## gaseous CoCp(CO)(SMe2), name: carbonyl(cyclopentadienyl)(dimethyl sulfide)cobalt
B2GP-PLYP-D3(BJ)//ωB97X-D3(BJ) results
remark: a ground state's spin is unsure
E(triplet) − E(singlet): 1.67 eV